{"formula": "the reaction Al(C2H5)3Cl* + TiCpCl2* → Ti(C2H5)CpCl2* + Al(C2H5)2Cl* on Al-terminated γ-TiAl(110)", "xc": "harmonic transition-state theory on r2SCAN+rVV10//rev-vdW-DF2", "remark": "the same calculation in rev-vdW-DF2 missed its lab check on barriers; a lower path, on which other bonds change too, may exist; only an estimate, as no saddle converged; the slab's lower magnetic state isn't used; further bonds break past the saddle", "log10 kb (s⁻¹ per site, unit coverages) at 300 °C": -0.8}
{"formula": "MoC", "sg": "P-6m2, No. 187", "case": "Ru solute, rich limits set by the pure elements or spontaneous vacancies, ignoring other compounds", "xc": "DFT (r2SCAN)", "remark": "not checked against measurements", "Q_int (equilibrium, Mo-rich, from the most stable site) [eV]": 9.11, "Q_int (equilibrium, C-rich, from the most stable site) [eV]": 9.54}